Simulation summary

monoclinic ZrVMo2N4 (space group P2/m), ordered P2/m structure with 22% unlike-atom pairs
functional: HSE06
density of states within about 0.4 eV of the Fermi energy: 0.318 states/eV per atom

orthorhombic ordered Ta0.25Nb0.75S2 (space group Imm2)
functional: SCAN+rVV10
density of states within about 0.4 eV of the Fermi energy: 0.646 states/eV per atom

tetragonal CrAu2 (space group I4/mmm), -1.2% uniaxial strain parallel to [001]
functional: r2SCAN+rVV10
density of states within about 0.4 eV of the Fermi energy: 0.514 states/eV per atom
maximum local spin moment: 3.765 Bohr magnetons
orbital magnetic moment of the most magnetic element: -0.040 Bohr magnetons
strain energy per atom: 1.288 meV/atom
applied uniaxial stress (σ > 0 for tension): -2.056 GPa

orthorhombic Zr4C2NO (space group Imma)
functional: PBEsol
density of states within about 0.4 eV of the Fermi energy: 0.271 states/eV per atom
energy relative to the Cmmm ordering: -13.10 meV/atom

orthorhombic Fe14CoPb (space group Cmmm)
functional: r2SCAN
density of states within about 0.4 eV of the Fermi energy: 0.535 states/eV per atom
spin polarization near the Fermi level: -40.98 %
maximum local spin moment: 2.699 Bohr magnetons

tetragonal Ti4RuFe3 (space group I4/mmm), (001) plane strained biaxially by -2.25%, remaining dimensions unchanged
functional: r2SCAN
density of states within about 0.4 eV of the Fermi energy: 0.311 states/eV per atom
strain energy per atom: 24.44 meV/atom
direction-averaged in-plane stress σ_ip (positive for tension): -12.90 GPa

CoPtNi2Si4 (space group I4mm), I4mm order with 20% unlike pairs
functional: HSE06
density of states within about 0.4 eV of the Fermi energy: 0.206 states/eV per atom

trigonal SrCuO6I (space group P-31c), (0001) plane strained biaxially by -3%, remaining dimensions unchanged
functional: PBEsol
remark: doubtful: the average over energy may be far from the value at the Fermi level itself, and can even change the other way
density of states within about 0.4 eV of the Fermi energy: 0.552 states/eV per atom

tetragonal Fe4MnPdPt4Ni2 (space group P4mm)
functional: PBEsol
density of states within about 0.4 eV of the Fermi energy: 0.962 states/eV per atom
spin polarization near the Fermi level: -27.47 %
maximum local spin moment: 3.368 Bohr magnetons

TaWZr2S8 (space group P3m1)
functional: r2SCAN
density of states within about 0.4 eV of the Fermi energy: 0.316 states/eV per atom

monoclinic Mo16AgAu (space group C2/m), lattice fixed to that of Ta16AgAu
functional: PBEsol
remark: doubtful: a control may not isolate what it is meant to, or may not be quite as described
density of states within about 0.4 eV of the Fermi energy: 0.972 states/eV per atom

tetragonal Sr3Sc2O7 (space group I4/mmm)
functional: r2SCAN
remark: doubtful: the average over energy may be far from the value at the Fermi level itself, and can even change the other way
density of states within about 0.4 eV of the Fermi energy: 0.914 states/eV per atom

trigonal In3N2Sb (space group P31m)
functional: vdW-DF2
density of states within about 0.4 eV of the Fermi energy: 0.229 states/eV per atom

CrFe2Ni9 (space group P4/mmm)
functional: PBEsol+SOC
density of states within about 0.4 eV of the Fermi energy: 1.051 states/eV per atom
maximum local spin moment: 2.895 Bohr magnetons
maximum on-site orbital magnetic moment (absolute value): 0.055 Bohr magnetons

monoclinic Pt10NiPd (space group P2/m)
functional: HSE06
density of states within about 0.4 eV of the Fermi energy: 0.670 states/eV per atom
spin polarization near the Fermi level: -3.94 %
maximum local spin moment: 1.537 Bohr magnetons

orthorhombic HfTiRh6In4 (space group Amm2), biaxially strained by -1% in the (001) plane
functional: PBEsol
density of states within about 0.4 eV of the Fermi energy: 0.492 states/eV per atom
strain energy per atom: 2.608 meV/atom
direction-averaged in-plane stress σ_ip (positive for tension): -2.525 GPa

rhombohedral SnGeGa4Se8 (space group R3m)
functional: PBEsol
density of states within about 0.4 eV of the Fermi energy: 0.365 states/eV per atom

YbFe2Ge2 (space group I4/mmm), spins alternating (110) planes
functional: PBEsol+SOC
remark: 4f moments left out
density of states within about 0.4 eV of the Fermi energy: 0.899 states/eV per atom
maximum local spin moment: 1.675 Bohr magnetons
maximum on-site orbital magnetic moment (absolute value): 0.076 Bohr magnetons

tetragonal Ba2CoOsO6 (space group I4/mmm)
functional: PBEsol+SOC
remark: not the ground state
density of states within about 0.4 eV of the Fermi energy: 0.651 states/eV per atom
maximum local spin moment: 2.546 Bohr magnetons
maximum on-site orbital magnetic moment (absolute value): 0.215 Bohr magnetons

rhombohedral Cd7S6Te (space group R-3m)
functional: PBEsol
density of states within about 0.4 eV of the Fermi energy: 0.122 states/eV per atom

orthorhombic MoSi3C4 (space group Fmm2), ordered, space group Amm2
functional: vdW-DF
density of states within about 0.4 eV of the Fermi energy: 0.514 states/eV per atom

Sn2WMoSe8 (space group P3m1), on the lattice of Sn2WMoS8
functional: LDA
density of states within about 0.4 eV of the Fermi energy: 0.299 states/eV per atom

hexagonal Ti3Co13 (space group P-6m2)
functional: SOGGA
density of states within about 0.4 eV of the Fermi energy: 1.131 states/eV per atom
spin polarization near the Fermi level: -47.13 %
maximum local spin moment: 1.694 Bohr magnetons

orthorhombic NiGe2 (space group Cmce), [100], [010] shear strain component = +2.25%
functional: PBEsol
density of states within about 0.4 eV of the Fermi energy: 0.369 states/eV per atom
strain energy per atom: 0.856 meV/atom
stress in shear: 0.845 GPa

tetragonal Cr4BC (space group P4/mbm)
functional: HSE12s
density of states within about 0.4 eV of the Fermi energy: 0.489 states/eV per atom

trigonal Nb10Pb7 (space group P-31m)
functional: SCAN+rVV10
density of states within about 0.4 eV of the Fermi energy: 0.591 states/eV per atom

orthorhombic Ti2FeIr2PdZnGa (space group I2_12_12_1), +2.4% [100] uniaxial strain, lateral dimensions fixed
functional: PBEsol
density of states within about 0.4 eV of the Fermi energy: 0.396 states/eV per atom
spin polarization near the Fermi level: 11.51 %
maximum local spin moment: 0.478 Bohr magnetons
strain energy per atom: 7.804 meV/atom
applied uniaxial stress (σ > 0 for tension): 7.183 GPa

tetragonal RhIn3 (space group P4_2/mnm)
functional: optB86b-vdW
density of states within about 0.4 eV of the Fermi energy: 0.351 states/eV per atom

orthorhombic ordered InAs0.5P0.5 (space group Imma)
functional: LDA
density of states within about 0.4 eV of the Fermi energy: 0.472 states/eV per atom

tetragonal Ta2MnPd9 (space group P4/mmm)
functional: PBEsol
density of states within about 0.4 eV of the Fermi energy: 0.544 states/eV per atom
spin polarization near the Fermi level: 1.46 %
Voigt–Reuss–Hill shear modulus: 96.21 GPa
E_VRH: 250.6 GPa
elastic modulus C11: 306.7 GPa
elastic modulus C12: 169.9 GPa

trigonal NbW2MoSe8 (space group P3m1)
functional: LDA
density of states within about 0.4 eV of the Fermi energy: 0.240 states/eV per atom

orthorhombic Ag2AlSbSe4 (space group Cmme)
functional: r2SCAN
density of states within about 0.4 eV of the Fermi energy: 0.155 states/eV per atom